HSE06 on r2SCAN geometries gives an O atom (bonded to 3 Zn; to 4 Zn without the defect; 3.34 Å from the defect) at an O vacancy holding one H (charge -1; as H on metal; the missing O was bonded to 1 Ga and 2 Zn; nearest metals Zn at 1.6 Å, Zn at 1.7 Å, Zn at 2.1 Å, Zn at 2.2 Å and Zn at 3.3 Å) in amorphous In-Ga-Zn-O (In:Ga:Zn = 1:1:4) (remark: such values missed their lab check; a learned potential made the glass; it may ionize in a larger cell; metals trap two of the electrons, and in HSE06 such forms are almost never as stable as charge +1; includes a lasting rearrangement of the glass) a quadrupole coupling C_Q of ¹⁷O of 4.52 MHz.
HSE06 on r2SCAN geometries predicts that an O atom (bonded to 3 In at 2.02 to 2.11 Å) in amorphous In-Ga-Zn-O (In:Ga:Zn = 2:1:1) (no defects, quench #7) (remark: such values missed their lab check; a learned potential made the glass) has a quadrupole coupling C_Q of ¹⁷O of 5.26 MHz.
HSE06 on r2SCAN geometries gives an O atom (bonded to 2 In and 1 Ga; 3.70 Å from the defect) at an O vacancy holding two H (charge 0; as two H on metals; the missing O was bonded to 1 Ga and 3 Zn; nearest metals Zn at 1.7 Å, Zn at 1.9 Å, Zn at 1.9 Å, Ga at 2.4 Å and In at 3.5 Å) in amorphous In-Ga-Zn oxide (In:Ga:Zn = 1:2:1) (remark: such values missed their lab check; a learned potential made the glass; includes a lasting rearrangement of the glass) a quadrupole coupling C_Q of ¹⁷O of 5.88 MHz.
r2SCAN with semicore states gives an O atom (bonded to 3 In at 2.07 to 2.16 Å) in low-density amorphous InGaZnO4 (4.75 g/cm³) (no defects, quench #8) (remark: such values missed their lab check; a learned potential made the glass) a quadrupole coupling C_Q of ¹⁷O of 3.98 MHz.
HSE06 on r2SCAN geometries gives an O atom (bonded to 3 Ga; 3.16 Å from the defect) at interstitial H (charge -1; as a hydroxyl; nearest metals Ga at 2.5 Å, Ga at 2.5 Å, Ga at 2.8 Å, Ga at 3.0 Å and Ga at 3.0 Å) in Ga2O3 with an amorphous structure (remark: such values missed their lab check; a learned potential made the glass; metals trap two of the electrons, and in HSE06 such forms are almost never as stable as charge +1; includes a lasting rearrangement of the glass) a quadrupole coupling C_Q of ¹⁷O of 5.70 MHz.
r²SCAN predicts that an O atom (bonded to 3 In and 1 Zn at 2.11 to 2.14 Å) in amorphous In-Ga-Zn-O (In:Ga:Zn = 5:1:6) (no defects, quench #4) (remark: such values missed their lab check; a learned potential made the glass) has a quadrupole coupling C_Q of ¹⁷O of -3.71 MHz and a field-gradient asymmetry η of 0.66.
HSE06 on r2SCAN geometries gives an O atom (bonded to 1 In and 3 Zn; 1.64 Å from the defect) at interstitial H (charge +1; as a hydroxyl; nearest metals Zn at 2.1 Å, Zn at 2.4 Å, In at 2.6 Å, In at 2.7 Å and Zn at 2.7 Å) in a-InZnO (In:Zn = 1:3) (remark: such values missed their lab check; a learned potential made the glass; includes a lasting rearrangement of the glass) a quadrupole coupling C_Q of ¹⁷O of -3.87 MHz.
r²SCAN predicts that an O atom (bonded to 4 In at 2.12 to 2.29 Å) in amorphous In-Ga-Zn-O (In:Ga:Zn = 10:1:1) (no defects, quench #2) (remark: such values missed their lab check; a learned potential made the glass) has a quadrupole coupling C_Q of ¹⁷O of -2.95 MHz and a field-gradient asymmetry η of 0.47.
r²SCAN gives an O atom (bonded to 3 In; 2.77 Å from the defect) at an O vacancy holding two H (charge 0; as two H on metals; the missing O was bonded to 4 In; nearest metals In at 2.1 Å, In at 2.4 Å, In at 2.7 Å, In at 2.8 Å and In at 3.5 Å) in In2O3 with an amorphous structure (remark: such values missed their lab check; a learned potential made the glass; includes a lasting rearrangement of the glass) a quadrupole coupling C_Q of ¹⁷O of 4.28 MHz and a field-gradient asymmetry η of 0.55.
LAK on r2SCAN geometries gives an O atom (bonded to 1 In and 3 Zn at 1.97 to 2.20 Å) in a-InZnO (In:Zn = 1:5) (no defects, quench #2) (remark: such values missed their lab check; a learned potential made the glass) a quadrupole coupling C_Q of ¹⁷O of 2.06 MHz.
LAK on r2SCAN geometries gives an O atom (bonded to 2 Ga and 2 Zn; 2.64 Å from the defect) at an O vacancy (charge +2; the missing O was bonded to 1 Ga and 3 Zn; nearest metals Ga at 2.5 Å, Zn at 2.6 Å, Zn at 2.7 Å, Zn at 2.8 Å and Ga at 3.6 Å) in a-GaZnO (Ga:Zn = 1:1) (remark: such values missed their lab check; a learned potential made the glass; includes a lasting rearrangement of the glass) a quadrupole coupling C_Q of ¹⁷O of -4.39 MHz.
LAK on r2SCAN geometries predicts that an O atom (of a hydroxyl; neighbours Zn at 1.94 Å (which has 5 O), In at 2.11 Å (5 O); H at 1.017 Å; 1.02 Å from the defect) at interstitial H (charge +1; as a hydroxyl; nearest metals Zn at 2.3 Å, In at 2.4 Å, Ga at 2.5 Å, Zn at 2.7 Å and In at 3.0 Å) in amorphous In-Ga-Zn oxide (In:Ga:Zn = 4:2:3) (remark: such values missed their lab check; a learned potential made the glass; includes a lasting rearrangement of the glass) has a quadrupole coupling C_Q of ¹⁷O of 4.35 MHz and a field-gradient asymmetry η of 0.36.